Calculations on 2H-MoS2 (P63/mmc) with N on 1.56% of the S sites (5.8×10²⁰ cm⁻³) (bulk layered crystal, periodic array of neutral dopants, at the undoped r2SCAN+rVV10 lattice, no spin-orbit coupling) with r²SCAN on r²SCAN+rVV10 geometries (remark: the same calculation in HSE06 missed its lab check; the mass is rough, as the band is strongly mixed) yield a hole optical mass of 1.04 mₑ and a Drude plasma frequency of 0.875 eV.
Calculations on ZnSe (space group F-43m) doped with P to 1.4×10²¹ cm⁻³ (6.25% substitution of Se) (non-SOC calculation, ordered array of neutral impurities, host at its undoped r2SCAN lattice constants) with LAK on r²SCAN geometries (remark: the same calculation in HSE06 missed its lab check; the mass is rough, as the band is strongly mixed) yield a hole optical mass of 0.732 mₑ and a Drude plasma frequency of 1.61 eV.
With DFT (r2SCAN), we obtain for BAs (F-43m) with C on 3.12% of the As sites (1.1×10²¹ cm⁻³) (periodic array of neutral dopants, at the undoped r2SCAN lattice, no spin-orbit coupling) (remark: the same calculation in HSE06 missed its lab check) a hole optical mass of 0.352 mₑ and a Drude plasma frequency of 2.11 eV.
Calculations on InAlP₂:Mg (P-4m2, 12.5% of Al sites, [Mg] = 1.4×10²¹ cm⁻³) (ordered alloy phase, periodic dopants in the neutral charge state, undoped r2SCAN lattice vectors, spin-orbit effects omitted) with TASK on r²SCAN geometries (remark: the same calculation in HSE06 missed its lab check) yield a hole optical mass of 0.712 mₑ and a Drude plasma frequency of 1.62 eV.
With LAK on r²SCAN+rVV10 geometries, we obtain for 2H-MoS₂ (space group P63/mmc) with Ta replacing 3.12% of the Mo atoms (5.8×10²⁰ cm⁻³) (bulk layered material, ordered neutral dopants, lattice constants fixed at pristine r2SCAN+rVV10 values, SOC neglected) (remark: the same calculation in HSE06 missed its lab check) a hole optical mass of 0.855 mₑ and a Drude plasma frequency of 0.964 eV.
Calculations on InAlP2 (P-4m2) with Cd on 12.5% of the Al sites (1.4×10²¹ cm⁻³) (ordered alloy, periodic array of neutral dopants, at the undoped r2SCAN lattice, no spin-orbit coupling) with HSE06 on r²SCAN geometries (remark: this method missed its lab check; the band is ill-defined at some k-points; the mass is rough, as the band is strongly mixed) yield a hole optical mass of 0.638 mₑ and a Drude plasma frequency of 1.71 eV.
Calculations on P-4m2 Si₃Ge with 1.9×10²⁰ Ga atoms/cm³ occupying 1.56% of the Ge positions (ordered alloy phase, periodic dopants in the neutral charge state, undoped r2SCAN lattice vectors, spin-orbit effects omitted) with TASK on r²SCAN geometries (remark: the same calculation in HSE06 missed its lab check) yield a hole optical mass of 0.290 mₑ and a Drude plasma frequency of 0.946 eV.